A nanosheet of BiSbSe3 was studied in DFT-PBE, where its VBM depth below vacuum equals 5.74 eV. A nanosheet of Sn3S2Se4 (+1.6% equibiaxial in-plane strain) was studied in optB88-vdW (remark: doubtful), where its VBM depth below vacuum equals 6.35 eV. Within DFT-PBEsol, a nanosheet of Sn4S3Se (+2.25% equibiaxial in-plane strain) (remark: doubtful) is found to have a VBM depth below vacuum of 4.49 eV. A nanosheet of GeSc2S4 was studied in DFT-PBE (remark: doubtful), where its VBM depth below vacuum equals 6.34 eV. A nanosheet of Sn3SSe5 (+2% equibiaxial in-plane strain) was studied in HSE03 (remark: doubtful), where its VBM depth below vacuum equals 6.62 eV. Within DFT-PBE, a nanosheet of ScSbSTe2 (remark: doubtful) is found to have a VBM depth below vacuum of 5.64 eV. A nanosheet of Ga6TeSe2S3 was studied in optB88-vdW (remark: doubtful), where its VBM depth below vacuum equals 6.02 eV. A nanosheet of ZnO (in the unit cell of NiO) was studied in DFT (LDA), where its VBM depth below vacuum equals 3.04 eV.